First-principles data

Q: What does r2SCAN+rVV10 give for trifluoroborane (BF3) [Cmc2_1, orthorhombic]?
A: The magnetization M is 0.00 μB/atom.